Computed values

CuAuAgSbSe4 (space group No. 16) was studied in GGA-PBEsol, where its density of states within about 0.2 eV of the Fermi energy equals 0.686 states/eV per atom.